PBE0-D3(BJ) predicts that the gas-phase reaction GaBr → Ga + Br has a Ga-Br bond length to the leaving ligand in the reactant of 2.367 Å, a total Wiberg-Mayer bond order to the leaving ligand of 1.15, a compliance-based force constant of the bond that breaks of 148 N/m, a net charge on the dissociating ligand in the undissociated reactant from Bader analysis of -0.61 e and a De (frozen fragment geometries) of 422 kJ mol⁻¹.